Simulation summary

- CrNi3As2 in Ibam: r2SCAN density 8.033 g/cm³, mean distance to the nearest neighbour 2.367 Å, lattice constant a 5.168 Å, lattice constant b 11.69 Å, lattice constant c 5.173 Å, mean distance from the Ni site to its first shell of neighbours 2.507 Å
- Co2BiAsS2 in P21: PET-OMat-S (machine-learned potential) shear modulus (Hill average) 70.34 GPa, Young's modulus (Hill average) 176.4 GPa, Poisson's ratio (Hill average) 0.254, longitudinal speed of sound in a polycrystal 5.178 km/s, transverse speed of sound in a polycrystal 2.974 km/s, elastic Debye temperature 388.6 K